Task: estimate the GGA-PBEsol result for a (010) film of Ca2VO4 (about 14 Å thick (on the ordered crystal's own axes), with Mg for the outermost Ca).
Answer: largest local magnetic moment (spin contribution) 0.840 μB

Task: estimate the PBEsol+DMFT result for a neutral missing In atom in Ni₅InTe (#123) (calculated in a cell of 28 atoms).
Answer: max. long-lived d moment (PM state) 0.124 μB and highest instantaneous on-site magnetic moment of the d electrons 1.008 μB

Task: estimate the r²SCAN result for a (112̄0)-oriented SrSn₂Te₃ surface (#164) (4.5 Å slab).
Answer: surface energy σ 0.24 J/m^2

Task: estimate the HSE result for Ru substituting for Al (site 2 of 3) in MoAl₅ (#182) (substituted fraction x = 1/40).
Answer: DOS near EF (about ±0.4 eV) 0.199 states/eV per atom